Calculated properties

MnFe3 in P4/mmm, #123, neutral vacant Mn site, 32 atoms per supercell | GGA-PBEsol | density of states within about 0.4 eV of the Fermi level 1.268 states/eV per atom | spin polarisation near the Fermi level 37.84 % | net spin moment of the cell 55.81 μB | largest spin moment on one atom 1.993 μB
MnS2 in Fd-3m | DFT-LDA | density of states within about 0.4 eV of the Fermi level 0.359 states/eV per atom | spin polarisation near the Fermi level -8.15 % | largest spin moment on one atom 3.052 μB [measured: MnS2 (Pa-3): ordered moment = 5 μB (for Mn, 4.2 K)]
La2Al3In in Pmm2, #25, Hg-on-Al substitution (next to 3 Al), 1-in-12 replacement | GGA-PBE | density of states within about 0.4 eV of the Fermi level 0.572 states/eV per atom
MoSi7C8 in R3m, N substituting for C (site 1 of 8), 3.12% N | GGA-PBE | density of states within about 0.4 eV of the Fermi level 0.158 states/eV per atom
Cs2CuF6 in Fm-3m, neutral N interstitial, 36-atom cell | DFT-LDA | density of states within about 0.4 eV of the Fermi level 0.482 states/eV per atom | spin polarisation near the Fermi level 24.09 % | net spin moment of the cell 0.843 μB | largest spin moment on one atom 0.732 μB
ZrTi2N3 in P-3m1, #164 | PBEsol+SOC | density of states within about 0.4 eV of the Fermi level 0.387 states/eV per atom
copper gallium sulfide (CuGaS2) in P4/mmm, #123, neutral Cu-on-S antisite (next to 2 Cu and 4 Ga), 32 atoms per supercell | r²SCAN | density of states within about 0.4 eV of the Fermi level 0.365 states/eV per atom
MoW2N3 in R32, #155, neutral vacant N site, 24 atoms per supercell | r²SCAN | density of states within about 0.4 eV of the Fermi level 0.431 states/eV per atom
W2MoCrN4 in P-3m1, #164, O-on-N substitution (next to 3 Cr and 3 W), 1-in-16 replacement | GGA-PBEsol (remark: doubtful) | density of states within about 0.4 eV of the Fermi level 0.539 states/eV per atom
MgCNi3 in Pm-3m, #221 | r²SCAN (remark: doubtful) | density of states within about 0.4 eV of the Fermi level 0.645 states/eV per atom
HfTi4Se10 in P-3m1, #164 | DFT-LDA | density of states within about 0.4 eV of the Fermi level 0.318 states/eV per atom
Cu4Zn in I4/m, #87 | GGA-PBEsol | density of states within about 0.4 eV of the Fermi level 0.280 states/eV per atom
NbMoAs2 in P-3m1, #164, Ge-on-As substitution (site 2 of 2), 1-in-16 replacement | LAK | density of states within about 0.4 eV of the Fermi level 0.438 states/eV per atom
HfZr3N4 in Pm-3m, #221, S-on-N substitution (next to 6 Zr), 1-in-32 replacement | r²SCAN | density of states within about 0.4 eV of the Fermi level 0.304 states/eV per atom
LiHg3 in P63/mmc, #194, Ag-on-Li substitution, biaxial ε∥ = +1.2% on (0001), doping level 1/6 | r²SCAN | density of states within about 0.4 eV of the Fermi level 0.262 states/eV per atom
L11 PtPd in R-3m, #166 | GGA-PBE (remark: doubtful) | density of states within about 0.4 eV of the Fermi level 1.607 states/eV per atom